DFT results

* triplite-type lithium iron fluorosulphate: r2SCANh highest magnetic moment on any atom 3.37 μ_B, spontaneous magnetization 0.00 T, FM stabilisation energy against the most favourable competing order -4 meV per magnetic atom